Simulation summary

We ran SevenNet-l3i5 (machine-learned potential) on Be3MgS2Se2 [R3m] and found that its single-crystal elastic constant C44 is 17.39 GPa, its polycrystalline Poisson's ratio ν (Hill average) is 0.335, its v<sub>L</sub> (polycrystal) is 6.007 km s⁻¹, its transverse acoustic velocity v<sub>T</sub> in polycrystalline form is 2.990 km s⁻¹ and its Debye temperature from elastic wave velocities is 381.5 K.